thermal ALD of Ru on Ru(10-11) from Ru(EtCp)2, then O2, then H2, doses: 10 Pa for 2 s then 100 Pa for 10 s then 100 Pa for 10 s, with 5 s purges / a mean-field microkinetic model on rev-vdW-DF2 (worse than guessing on published processes) (remark: this model missed its lab check; the model has no sink for the precursor's carbon, so any that stays limits growth; saturation is unsure, as dense layers rebuild the surface; no growth of Ru; that may be false, as this functional puts deposition too far uphill) / net areal density of Ru atoms added per cycle at 100 °C 0.00 atoms/nm²